DFT results

When In5Au4La (space group C2/m, No. 12) is calculated with DFT (r2SCAN), the formation energy is -0.43 eV per atom. We ran DFT (r2SCAN) on Cu11NiCa (space group C2/m, No. 12) and found that its unscreened plasma energy of free electrons is 5.54 eV, its least unscreened plasma energy over polarisations is 5.32 eV, its lowest plasmon is 8.12 eV, its plasmonic quality −ε1/ε2 at 633 nm is 0.74, its sunlight absorbed by an opaque piece is 28 % and its daylight through a 10 nm film is 30 %. When Zn2MgCa2 (space group Immm, No. 71) is calculated with DFT (r2SCAN), the states at the Fermi level per eV per atom of its element (Ca 3d) is 0.54 and the states at the Fermi level per eV per atom of its element (Zn 3d) is 0.005. We ran r²SCAN+rVV10 on C4H16I4N2O2Sn (space group P21/c) and found that its hole density of states mass is 0.26 m_e, its effective density of valence states at 300 K is 3.3e+18 per cm³ and its distance to the next valence band is 0.91 eV.